{"formula": "Sr₃CaAl₈", "sg": "P3m1", "case": "Ga_Al center (site 1 of 4), 1 of 24 replaced", "xc": "optB88-vdW", "D(E) averaged from about 0.4 eV below to about 0.4 eV above E_F [states/eV per atom]": 0.485}
{"formula": "SnPtGe", "sg": "F4̄3m", "case": "Ge_Sn⁰ center, calculated in a cell of 24 atoms", "xc": "PBEsol", "D(E) averaged from about 0.4 eV below to about 0.4 eV above E_F [states/eV per atom]": 0.407}
{"formula": "Co₃CuAl₄", "sg": "P2/m", "xc": "MS-PBEl", "D(E) averaged from about 0.4 eV below to about 0.4 eV above E_F [states/eV per atom]": 0.451}
{"formula": "CsCl-type RuSi", "xc": "MS-PBEl", "D(E) averaged from about 0.4 eV below to about 0.4 eV above E_F [states/eV per atom]": 0.128}
{"formula": "Ti₄MnSe₈", "sg": "R3̄m", "case": "Sb_Se center (3-fold site), 1 of 16 replaced", "xc": "r2SCAN", "D(E) averaged from about 0.4 eV below to about 0.4 eV above E_F [states/eV per atom]": 0.487, "spin polarization around the Fermi energy [%]": -7.12, "total spin moment per cell [μB]": 8.615, "highest spin magnetic moment among all atomic sites [μB]": 4.143}
{"formula": "D024 TiPt₃", "case": "Re_Pt center (site 1 of 2), 1 of 24 replaced", "xc": "HSE12", "remark": "doubtful: the average over energy may be far from the value at the Fermi level itself, and can even change the other way", "D(E) averaged from about 0.4 eV below to about 0.4 eV above E_F [states/eV per atom]": 0.263}
{"formula": "Cu4Sn3Bi", "sg": "Pmm2", "xc": "r²SCAN+SOC", "D(E) averaged from about 0.4 eV below to about 0.4 eV above E_F [states/eV per atom]": 0.364}
{"formula": "La₆MnRu₁₁Sb₁₂", "sg": "Cmm2", "xc": "optPBE-vdW", "D(E) averaged from about 0.4 eV below to about 0.4 eV above E_F [states/eV per atom]": 0.680, "spin polarization around the Fermi energy [%]": -9.61, "highest spin magnetic moment among all atomic sites [μB]": 2.994}